Simulation summary

At the ωB97M-V/C-PCM//B3LYP-D4 with no outer waters and a literature proton hydration energy level, the aqueous equilibrium [TiF2(OH)2(H2O)2] ⇌ [TiF2(OH)3(H2O)]⁻ + H⁺ (remark: the same calculation in ωB97M-V/SMD missed its lab check) shows an acidity constant pK_a at 25 °C of 7.1.

According to PBEsol ΔSCF on r²SCAN+rVV10 geometries, a Zr atom (bonded to 4 Cl, and to O and Ir of the surface) of intact adsorbed ZrCl4 on Ir(111), with a quarter layer of O in fcc hollows (2×2) (coverage 0.98 per nm²) (remark: its lab check passed, but had no case like this; its calibration, in a metal, may not carry over; less sure for a transition metal in a compound) has a Zr 3d5/2 core-electron binding energy (CEBE) from E<sub>F</sub> on a scale anchored to one measured line of 180.74 eV.

At the r2SCAN level, P on Si's site next to interstitial H in 4H-SiC (P63mc) (4H polytype, charge 0, Cs symmetry, local vibrational mode: the 4th highest of 5, mostly of atoms other than the defect's H and P, in a phonon gap) (remark: its lab check passed, but had no case like this) shows a mode frequency (harmonic) of 721 cm^-1 and an ω<sub>harm</sub> (one ¹²C → ¹³C, 1.84 Å from defect P) of 705 cm^-1.

According to r2SCAN, cobalt-doped tetragonal ZrO<sub>2</sub> (space group P42/nmc) with Co on 9.38% of its cation sites and compensating vacancies on 4.69% of its O sites (stress-free, one quasi-random Zr29Co3O61 cell) (remark: not checked against measurements; the tetragonal cell is distorted, and is tetragonal only on average) has a mean high-frequency relative permittivity of 5.03.